First-principles data

- gas-phase DI channel e⁻ + SiCl(OH)2 → 2e⁻ + Si(OH)2⁺ + Cl: r²SCAN-D4//ωB97X-D3(BJ) (remark: not checked against measurements) thermochemical threshold energy at 0 K 11.84 eV
- gas-phase DI channel e⁻ + VO2Cl → 2e⁻ + VO2⁺ + Cl: CCSD(T)//ωB97X-D3(BJ) (remark: not checked against measurements; some of this molecule's thresholds have a large triples correction) thermochemical threshold energy at 0 K 12.82 eV
- ionizing electron–Pt(CO)2(NH3) collision producing Pt(CO)(NH3) + CO⁺ + 2e in the gas phase: CCSD(T)//ωB97X-D3(BJ) (remark: not checked against measurements) thermochemical threshold energy at 0 K 14.44 eV
- gas-phase ion-pair formation e⁻ + InCl2(SMe) → InCl2⁻ + SMe⁺ + e⁻: CCSD(T)//ωB97X-D3(BJ) (remark: not checked against measurements) thermochemical threshold energy at 0 K 8.69 eV
- gas-phase DI channel e⁻ + NbBr2 → 2e⁻ + NbBr⁺ + Br: CCSD(T)//ωB97X-D3(BJ) (remark: not checked against measurements) thermochemical threshold energy at 0 K 11.52 eV
- CuF(g) + e⁻ → Cu⁻(g) + F(g): CCSD(T)//ωB97X-D3(BJ) (remark: not checked against measurements) thermochemical threshold energy at 0 K 3.02 eV
- the gas-phase dissociative electron attachment e⁻ + SnClBr2 → SnBr2 + Cl⁻: r²SCAN-D4//ωB97X-D3(BJ) (remark: not checked against measurements) thermochemical threshold energy at 0 K -1.46 eV
- the gas-phase ion-pair formation e⁻ + SiOCl → SiO⁺ + Cl⁻ + e⁻: B2GP-PLYP-D3(BJ)//ωB97X-D3(BJ) (remark: not checked against measurements) thermochemical threshold energy at 0 K 9.94 eV
- the gas-phase dissociative ionization e⁻ + Si(vinyl)F2 → Si(vinyl)F + F⁺ + 2 e⁻: B2GP-PLYP-D3(BJ)//ωB97X-D3(BJ) (remark: not checked against measurements) thermochemical threshold energy at 0 K 22.42 eV
- CF2ICF2 + I⁻ channel of DEA to gaseous CF2ICF2I, parent molecule: tetrafluoro-1,2-diiodoethane: r²SCAN-D4//ωB97X-D3(BJ) (remark: not checked against measurements) thermochemical threshold energy at 0 K -0.99 eV
- electron-induced heterolytic cleavage MgF(NH2) → Mg(NH2)⁺ + F⁻ in the gas phase: B2GP-PLYP-D3(BJ)//ωB97X-D3(BJ) (remark: not checked against measurements) thermochemical threshold energy at 0 K 9.80 eV
- dissociative attachment process e + TaClBr → Br + TaCl⁻ in the gas phase: ωB97M-V//ωB97X-D3(BJ) (remark: not checked against measurements; includes a large, rough spin-orbit shift; a ground state's spin is unsure) thermochemical threshold energy at 0 K 3.03 eV